## A15 Mo<sub>3</sub>Os (space group Pm-3n), +2.4% biaxial strain parallel to (001), zero out-of-plane strain
PBEsol results
remark: without LO-TO splitting
top zone-centre optical mode: 256 cm^-1

## Ca<sub>6</sub>BiSbN<sub>2</sub> (space group Fm-3m)
PET-OMat-S (machine-learned potential) results
remark: without LO-TO splitting
top zone-centre optical mode: 404 cm^-1